harmonic transition-state theory on optB88-vdW//rev-vdW-DF2 gives AlH(CH3)2* ⟶ AlH(CH3)* + CH3* on Al/Ir-terminated IrAl(110) with an F areal density of 9.8 atoms per nm² (supercell area of 1.02 nm²) (remark: the same calculation in rev-vdW-DF2 missed its lab check on clean surfaces' barriers; the surface itself rearranges; the layer rearranges into a higher form than its reference, and a lower one may exist; an adsorbed state may be short-lived; it may split as it lands; the layer has a lower arrangement that the search missed; the saddle has no imaginary mode on a rigid slab; the search may have missed a lower arrangement of the layer; may include a further rebuilding of the surface) a log10 of the forward rate constant in s⁻¹ (200 °C) of 10.4, a log10 of the forward rate constant in s⁻¹ (300 °C) of 10.8 and a log10 of the forward rate constant in s⁻¹ (400 °C) of 11.0.
harmonic transition-state theory on rev-vdW-DF2 gives the reaction Ir(cod)(Cp)* → Ir(cyclo[CCHCHCHCH])(cod)* + H* on Ir(211) precovered with 7.7 NH per nm² (1.82 nm² cell, cod: 1,5-cyclooctadiene) (remark: this method missed its lab check on clean surfaces' barriers; an adsorbate's ring lies on the surface, and has nearly left its metal; may be too fast, as any rise to the separated fragments isn't counted) a log10 of the forward rate constant in s⁻¹ (200 °C) of 5.5, a log10 of the forward rate constant in s⁻¹ (300 °C) of 7.0 and a log10 of the forward rate constant in s⁻¹ (400 °C) of 8.0.